Simulation summary

Q: What does r²SCAN+rVV10 give for indium bismuthide (InBi) in P6₃/m?
A: The principal EFG component V_zz at the In site is 7.74 ×10²¹ V/m², the EFG asymmetry parameter η at the In site is 0.21, the magnitude of e²qQ/h at the In site is 145 MHz, the highest-frequency In NQR line is 24.0 MHz, the principal EFG component V_zz at the Bi site is 6.62 ×10²¹ V/m² and the EFG asymmetry parameter η at the Bi site is 0.79.

Task: estimate the DFT-r2SCAN result for Ta3W in P4/mmm.
Answer: principal EFG component V_zz at the W site 1.74 ×10²¹ V/m² and EFG asymmetry parameter η at the W site 0.00

Q: What does DFT-r2SCAN give for orthorhombic inverse perovskite Ca₃SiO in Pnma?
A: The principal EFG component V_zz at the Si site is -0.62 ×10²¹ V/m², the EFG asymmetry parameter η at the Si site is 0.82, the principal EFG component V_zz at the O site is -0.048 ×10²¹ V/m², the EFG asymmetry parameter η at the O site is 0.96, the magnitude of e²qQ/h at the O site is 0.030 MHz and the highest-frequency O NQR line is 0.008 MHz.

Task: estimate the DFT-r2SCAN result for calcium scandium germanate (Ca₃Sc₂Ge₃O₁₂) in Ia3̄d.
Answer: principal EFG component V_zz at the Ca site -2.48 ×10²¹ V/m², EFG asymmetry parameter η at the Ca site 0.16, magnitude of e²qQ/h at the Ca site 2.45 MHz, highest-frequency Ca NQR line 0.523 MHz, principal EFG component V_zz at the Sc site 0.88 ×10²¹ V/m² and EFG asymmetry parameter η at the Sc site 0.00

Task: estimate the r²SCAN+U+rVV10 result for Mn₃PdO₈ in R3̄m.
Answer: principal EFG component V_zz at the Mn site 2.11 ×10²¹ V/m², EFG asymmetry parameter η at the Mn site 0.14, magnitude of e²qQ/h at the Mn site 16.8 MHz and highest-frequency Mn NQR line 5.03 MHz

Q: What does DFT-r2SCAN give for KEu₂TaO₆ in C2/m?
A: The principal EFG component V_zz at the K site is 2.56 ×10²¹ V/m², the EFG asymmetry parameter η at the K site is 0.55, the magnitude of e²qQ/h at the K site is 3.74 MHz, the highest-frequency K NQR line is 1.96 MHz, the principal EFG component V_zz at the Ta site is 21.9 ×10²¹ V/m² and the EFG asymmetry parameter η at the Ta site is 0.03.

Q: What does DFT-r2SCAN give for SrCu₂In₅ in Immm?
A: The principal EFG component V_zz at the Sr site is 2.15 ×10²¹ V/m², the EFG asymmetry parameter η at the Sr site is 0.47, the magnitude of e²qQ/h at the Sr site is 15.8 MHz, the highest-frequency Sr NQR line is 2.59 MHz, the principal EFG component V_zz at the Cu site is 1.12 ×10²¹ V/m² and the EFG asymmetry parameter η at the Cu site is 0.21.

Task: estimate the DFT-r2SCAN result for NaIn(CO₃)₂ in R3̄.
Answer: principal EFG component V_zz at the Na site -0.67 ×10²¹ V/m², EFG asymmetry parameter η at the Na site 0.00, magnitude of e²qQ/h at the Na site 1.69 MHz, highest-frequency Na NQR line 0.845 MHz, principal EFG component V_zz at the In site 0.00 ×10²¹ V/m² and principal EFG component V_zz at the C site 3.02 ×10²¹ V/m²

Task: estimate the r²SCAN+rVV10 result for K₂PtP₂ in Cmcm.
Answer: principal EFG component V_zz at the P site 4.07 ×10²¹ V/m² and EFG asymmetry parameter η at the P site 0.48

Task: estimate the r²SCAN+rVV10 result for BaSm₂Te₄ in Pnma.
Answer: principal EFG component V_zz at the Ba site -0.69 ×10²¹ V/m², EFG asymmetry parameter η at the Ba site 0.25, magnitude of e²qQ/h at the Ba site 3.94 MHz and highest-frequency Ba NQR line 1.99 MHz

Task: estimate the DFT-r2SCAN result for PrAuSn in P6₃mc.
Answer: principal EFG component V_zz at the Sn site 8.04 ×10²¹ V/m² and EFG asymmetry parameter η at the Sn site 0.00

Task: estimate the r²SCAN+U+rVV10 result for Tl₂PbMnBr₆ in R3̄.
Answer: principal EFG component V_zz at the Tl site 6.06 ×10²¹ V/m², EFG asymmetry parameter η at the Tl site 0.00, principal EFG component V_zz at the Pb site 6.79 ×10²¹ V/m², EFG asymmetry parameter η at the Pb site 0.02, principal EFG component V_zz at the Mn site 0.33 ×10²¹ V/m² and EFG asymmetry parameter η at the Mn site 0.01

Task: estimate the DFT-r2SCAN result for Zr₃NiRhAuZn₃ in P6̄.
Answer: principal EFG component V_zz at the Zr site 3.16 ×10²¹ V/m², EFG asymmetry parameter η at the Zr site 0.64, magnitude of e²qQ/h at the Zr site 13.5 MHz, highest-frequency Zr NQR line 3.78 MHz, principal EFG component V_zz at the Ni site 6.01 ×10²¹ V/m² and EFG asymmetry parameter η at the Ni site 0.00

Task: estimate the DFT-r2SCAN result for SmPtGe in Pnma.
Answer: principal EFG component V_zz at the Ge site 6.74 ×10²¹ V/m², EFG asymmetry parameter η at the Ge site 0.07, magnitude of e²qQ/h at the Ge site 31.9 MHz and highest-frequency Ge NQR line 5.32 MHz

Q: What does DFT-r2SCAN give for CaGa₂P₂ in P6₃/mmc?
A: The principal EFG component V_zz at the Ca site is 0.27 ×10²¹ V/m², the EFG asymmetry parameter η at the Ca site is 0.00, the magnitude of e²qQ/h at the Ca site is 0.265 MHz, the highest-frequency Ca NQR line is 0.057 MHz, the principal EFG component V_zz at the Ga site is -6.25 ×10²¹ V/m² and the EFG asymmetry parameter η at the Ga site is 0.00.

Task: estimate the r²SCAN+rVV10 result for In₂SnBr₆ in R3.
Answer: principal EFG component V_zz at the Sn site -8.10 ×10²¹ V/m² and EFG asymmetry parameter η at the Sn site 0.00